Simulation summary

Task: estimate the r2SCAN result for a (001)-oriented surface of Au₂Al in I4₁/amd (22.8 Å film) (remark: doubtful).
Answer: surface energy 0.60 J/m2

Task: estimate the r2SCAN result for a (110)-oriented surface of Ti₂CoZn in P4/mmm (8.5 Å film).
Answer: surface energy 1.63 J/m2

Q: What does mBJ give for a Si-on-Te substitution in beta-TeO₃ (1 in 8)?
A: The net spin moment of the cell is 2 μB and the largest spin moment on one atom is 0.334 μB.

Q: What does PBEsol give for ZrRhZnIn in F4̄3m?
A: The density of states within about 0.2 eV of the Fermi level is 0.434 states/eV per atom, the mean Fermi velocity is 2.765 10⁵ m/s, the shear modulus (Hill average) is 33.74 GPa, the Young's modulus (Hill average) is 93.98 GPa, the elastic constant C11 is 160.2 GPa and the elastic constant C12 is 138.9 GPa.

Task: estimate the r2SCAN result for CaMnFeC₂ in Fdd2 (remark: doubtful).
Answer: net magnetic moment 0.18 μB/atom

Q: What does LDA give for Sc₃FeGa₃Sn₂ in P6̄2m (remark: doubtful: it includes the strain energy of another functional's geometry)?
A: The formation energy is -0.56 eV/atom.

Q: What does vdW-DF3-opt1 give for PdNi2S4 in I41/amd?
A: The density of states within about 0.4 eV of the Fermi level is 0.557 states/eV per atom.

Q: What does r2SCAN give for neutral Hf on the Au site in Hf₂ZrRhAu₂Al₃ in Amm2 (36-atom cell)?
A: The density of states within about 0.4 eV of the Fermi level is 0.525 states/eV per atom.